DFT results

PBE0-D3(BJ) run on the gas-phase reaction CoCl2(PMe3) → CoCl2 + PMe3 (remark: a ground state's spin is unsure) finished: R(Co-P_LG) in the reactant, LG = leaving group = 2.354 Å, total bond order to the leaving ligand (Wiberg-Mayer analysis) = 0.45, relaxed stretching force constant of the bond being broken = 102 N/m, net Bader charge on the leaving group in the reactant = 0.27 e, vertical electronic dissociation energy (unrelaxed fragments) = 173 kJ/mol
PBE0-D3(BJ) run on the gas-phase reaction Co(CO)2(NO)(PH3) → Co(CO)2(NO) + PH3 finished: R(Co-P_LG) in the reactant, LG = leaving group = 2.191 Å, total bond order to the leaving ligand (Wiberg-Mayer analysis) = 0.37, relaxed stretching force constant of the bond being broken = 129 N/m, net Bader charge on the leaving group in the reactant = 0.16 e, vertical electronic dissociation energy (unrelaxed fragments) = 146 kJ/mol